Calculated properties

Formula, Space group, System, Method, Remark, Result, measured
rhombohedral lanthanum ferrite, "R3̄c, rhombohedral", uniaxial strain ε = -1% along [112̄0], r²SCAN, -, magnetic moment per atom 1.0 Bohr magnetons per atom, "unstrained LaFeO3 (orthorhombic perovskite, Pnma): saturation moment per atom = 0.0088 μB (single crystal, in a saturating field, weak ferromagnetic moment of canted antiferromagnet, bulk)"
ZnVO3, C2/c, spins ferromagnetic, HSE, -, largest local magnetic moment (spin contribution) 1.044 μB, -
CuAuBiSn₂, "P3m1, trigonal", -, GGA-PBEsol, without LO-TO splitting, highest optical phonon frequency at Γ 182 cm-1, -
Nb₃W₂, "C2/m, monoclinic", same cell size and shape as V₃W₂, GGA-PBEsol, -, bulk elastic modulus 442 GPa, -
calcium pentafluoroaluminate, "Immm, orthorhombic", same cell size and shape as CaCoF₅, r²SCAN, doubtful, hole conductivity effective mass (directional harmonic mean) 7.114 mₑ, -
SrPdO₃, "P6₃/mmc, hexagonal", -, BEEF-vdW, -, E_form -1.5 eV per atom, -
Mn₂Se₃, "R3̄, rhombohedral", -, vdW-DF-C09, -, magnetic moment per atom 0.0 Bohr magnetons per atom, -
Hf₂TiVO₈, "Pmm2, orthorhombic", uniaxial strain ε = +0.8% along [010], r²SCAN, -, magnetic moment per atom 0.1 Bohr magnetons per atom, -
Ta₂MnFeIr₂Al₂, "P4̄m2, tetragonal", -, GGA-PBEsol, -, magnetic moment per atom 0.1 Bohr magnetons per atom, -
antiperovskite Sc₃TlC, -, -, rSCAN, doubtful: it includes the strain energy of another functional's geometry, E_form -0.8 eV per atom, -
Mn₂Fe₄CoNi₅, "Pmm2, orthorhombic", "uniaxially strained by +1% along [010], zero transverse strain", GGA-PBEsol, -, magnetic moment per atom 1.2 Bohr magnetons per atom, -
PtNb₂S₆, "P1̄, triclinic", Cm atomic arrangement, PBEsol+DMFT, -, largest long-lived d-shell local moment in the paramagnetic state 0.207 μB; max. instantaneous d moment 1.680 μB; quasi-particle mass in units of the bare band mass 1.140, -
CuMnO₂, "P1̄, triclinic", uniaxial strain ε = +1% along [100], WC, -, magnetic moment per atom 0.0 Bohr magnetons per atom, -
Y₂Sc₂InN₅, "Imm2, orthorhombic", -, HSE, -, median of the optical transition energies 6.213 eV, -
CaInSn₄, "Immm, orthorhombic", -, SCAN+rVV10, -, average DOS within approximately ±0.2 eV of the Fermi level 0.461 states/eV per atom, -
CrBiS2, C2/m, -, HSE12s, -, average DOS within approximately ±0.4 eV of the Fermi level 0.115 states/eV per atom; largest local magnetic moment (spin contribution) 3.010 μB, -
Pd₃Ni₃Ag₂AuSn₆, "R3, rhombohedral", "biaxial ε∥ = -1%, (101̄0) plane", optPBE-vdW, -, average DOS within approximately ±0.4 eV of the Fermi level 0.367 states/eV per atom, -
Cd5HgSe3Te3, P3m1, -, GGA-PBEsol, -, a-axis lattice constant 4.456 Å; c 21.87 Å; calculated density 6.103 g cm⁻³; mean distance to the closest neighbouring atom 2.696 Å, -
SmPdGe, "Cmcm, orthorhombic", -, PET-OMat-S (machine-learned potential), -, E_form -0.9 eV per atom, -
NiCo₆Ag, "P4/mmm, tetragonal", -, MACE-MPA-0 (machine-learned potential), -, average volume per atom 12 Å3/atom, -
WGeO₄, "Pnna, orthorhombic", "biaxial ε∥ = +2%, (001) plane", GGA-PBEsol, -, electron band mass 1.54 mₑ, -
Bi₂GeO₅, "Cmc2₁, orthorhombic", "uniaxially strained by -3.6% along [010], zero transverse strain", r²SCAN, -, electron band mass 0.50 mₑ, -
BC₂V₆, "R3̄, rhombohedral", "biaxial ε∥ = +0.5%, (0001) plane", r²SCAN, -, a-axis lattice constant 5.043 Å; c 13.57 Å; calculated density 5.673 g cm⁻³; mean distance to the closest neighbouring atom 2.038 Å; distance from boron to the closest atom in its first coordination shell 2.076 Å; distance from B to its farthest first-shell neighbor 2.076 Å, -
MgSc₂SnN₄, "Pmm2, orthorhombic", -, r²SCAN, -, hole conductivity effective mass (directional harmonic mean) 0.351 mₑ, -
HgBr2, Cmc21, -, optB88-vdW, doubtful: it relaxed to a cell whose proportions differ from the given one's by over 8%; without LO-TO splitting, highest optical phonon frequency at Γ 166 cm-1, -
K2TaBiSe6, R3, -, LDA, doubtful: it includes the strain energy of another functional's geometry, E_form -0.6 eV per atom, -
CdSb₄Te₇, "P3̄m1, trigonal", -, vdW-DF-cx, -, calculated smallest direct gap 0.187 eV, -
MgSn₂HgSe₄, "Cmmm, orthorhombic", -, GGA-PBEsol, -, calculated Eg 0.0 eV, -
Ba₂ScBiPb₂O₉, "Cmmm, orthorhombic", -, r²SCAN, -, E_form -2.0 eV per atom, -
tungsten digermanide, "I4/mmm, tetragonal", "biaxial ε∥ = +1.2%, (110) plane", optB88-vdW, -, average volume per atom 16 Å3/atom, -
Ta₂WMo₆, "C2/m, monoclinic", uniaxial strain ε = +1% along [001], GGA-PBEsol, -, average volume per atom 16 Å3/atom, -
Zr₄NiGa, "P4/mcc, tetragonal", pressure: 6 GPa, v2-sregTM, -, reflectance at 589 nm 60.80 %; index of refraction at 589 nm 2.543; extinction coefficient at 589 nm 3.660; index of refraction at 193 nm 1.481; extinction coefficient at 193 nm 2.264, -